First-principles data

Within PBEsol, tetragonal Co₂NiCu₂ (space group #107) is found to have an atomic volume of 11 Å³ per atom.
A (100) slab of orthorhombic MgCdS₂ (space group #33) (7.1 Å film) was studied in HSEsol, where its CBM depth below vacuum equals 3.6 eV.